Calculated properties

## B2Ba2Mg2O10Te in Cmce, 600 K
r2SCAN results
median free path (heat carriers): 4.2 nm
median speed (heat carriers): 2.8 km/s
median lifetime (heat carriers): 1.8 ps

## tin(II) oxysulfate (Sn2O(SO4)) in P-421c
r2SCAN results
electron Frohlich coupling: 9.12
hole Frohlich coupling: 6.82
mean longitudinal polar phonon: 39 meV